DFT results

K3Ni2O4 (Cmcm, #63), share: 10 by HSE06 with 10% exact exchange → band gap by HSE06 with 10% exact exchange 0.53 eV